Simulation summary

Task: estimate the r²SCAN result for the (0001) surface of Pd2Ir5 [R-3m] (remark: on (0001), next to Pd).
Answer: r2SCAN activation energy for dissociation of adsorbed H2 0.10 eV, H2 dissociation TS energy (r2SCAN) -0.18 eV and r2SCAN energy of H2 fragments coadsorbed on neighboring sites -0.84 eV

Task: estimate the r²SCAN for the defects, against the other code's G0W0 band edges result for Al6Cd4O13 [I-43m].
Answer: Fermi-level limit for hole doping measured upward from the one-shot GW valence band top 2.32 eV and E_CBM(G0W0) − E_F at the n-type doping limit -1.06 eV

Task: estimate the r²SCAN+rVV10 result for the (0001) surface of LaInTe2 [R-3m].
Answer: ionization energy 4.3 eV

Task: estimate the r²SCAN result for TaInSe2 [P-6m2].
Answer: shear modulus 24 GPa and Young modulus 61 GPa